aqueous [VF(OH)3(H2O)2]⁻ ion, octahedral, S = 1 by B3LYP-D4/C-PCM with 12 explicit outer waters → mean bond length ⟨V–F⟩ 1.971 Å, average V–OH bond length 1.968 Å, mean bond length ⟨V–Ow⟩ 2.159 Å, count of donated hydrogen bonds to outer-sphere water 5, number of H-bonds accepted by the solute from the outer waters 6